{"formula": "Al6Mo2TiSc7", "sg": "C2", "xc": "r²SCAN", "remark": "doubtful: it includes the strain energy of another functional's geometry", "energy of mixing from Sc4MoAl3 and Ti4MoAl3 in the I4/mmm structure [meV/atom]": -8.005}
{"formula": "ScTi7Mo2Al6", "sg": "C2", "xc": "GGA-PBEsol", "energy of mixing from Sc4MoAl3 and Ti4MoAl3 in the I4/mmm structure [meV/atom]": -0.989}